DFT results

tetragonal FrLiPo(100) (space group P4/nmm), 10.3-Å-thick slab; r2SCAN meta-GGA; ionization potential: 3.71 eV
PbGe2F6 (space group C2/m), neutral F vacancy (site 1 of 2), 36-atom cell, from the pure elements; r2SCAN meta-GGA; defect formation energy: 4.87 eV
orthorhombic Zr2Ti2Al3 (space group Cmmm); TM; density of states within about 0.4 eV of the Fermi level: 0.672 states/eV per atom
orthorhombic SnSi3C(010) (space group Imm2), 3.8-Å-thick slab; r2SCAN meta-GGA; work function: 4.46 eV